At the r²SCAN level, Zr2Ga on top of germanium(100) shows an interface energy of -0.41 J/m^2. According to r2SCAN with HSE06 band edges, nickel disilicide on top of c-BN(001) (remark: this method failed its lab check) has a Schottky barrier Φn of 3.12 eV and a Schottky barrier Φp of 2.66 eV. At the r2SCAN with HSE06 band edges level, TiPt8 on top of c-BN(110) (remark: this method failed its lab check) shows a Schottky barrier Φn of 3.33 eV and a Schottky barrier Φp of 2.45 eV. According to r2SCAN+rVV10, F-43m CdTe(110) on Pnma LaInO3(100) has a work of separation W_sep of 0.55 J/m^2, a minimum atom–atom distance between film and substrate of 2.17 angstrom and an interface dipole barrier of 0.60 eV. According to r2SCAN+rVV10 with HSE06 band edges, single-layer zirconium disulfide in contact with rhenium(10-10) (remark: the sheet didn't stay whole; this method failed a lab check: a barrier's change between two contacts, against spectra) has a Schottky barrier Φn of 0.745 eV and a Schottky barrier Φp of 1.241 eV. According to HSE, Si(111)/Y3Si5(0001) heterointerface with Ge atoms occupying Si sites (2D concentration of 1.3×10¹⁴ atoms per cm²) (remark: an idealized interface; the same calculation in r2SCAN failed its lab check) has an electron injection barrier at the contact of 0.18 eV and a p-type Schottky barrier height of 0.97 eV. According to r2SCAN+rVV10, orthorhombic thallium iodide (010) on top of trigonal CaZn2As2(0001) has a work of separation W_sep of 0.44 J/m^2, a minimum atom–atom distance between film and substrate of 2.85 angstrom and an interface dipole barrier of -0.53 eV. According to r2SCAN+rVV10 with HSE06 band edges, hexagonal gallium(II) sulfide (0001)/tetragonal magnesium fluoride (100) has a VBO (GaS relative to MgF2) of 5.48 eV and a CBO (GaS relative to MgF2) of -1.88 eV.